DFT results

ωB97X-D3(BJ) predicts that gaseous Co(acac)(C4H6)⁺ (quartet, cation of: (acetylacetonato)(butadiene)cobalt) (remark: a ground state's spin is unsure) has a min. Co-O distance (centre to ligand) of 1.854 Å, a longest Co–O distance from the central atom to a ligand of 1.876 Å, a min. Co-C distance (centre to ligand) of 2.290 Å, a longest Co–C distance from the central atom to a ligand of 2.442 Å, a smallest C4H6-Co-O angle of 120 degrees and a largest C4H6-Co-O angle of 141 degrees.